formula  space group  theory  remark  mixing energy relative to Ca and Pb in the Fm-3m structure [meV per atom]
CaPb  P4/mmm  PET-OMAD-S (machine-learned potential)  doubtful: the cell and its end members may not have kept one structure  -572.4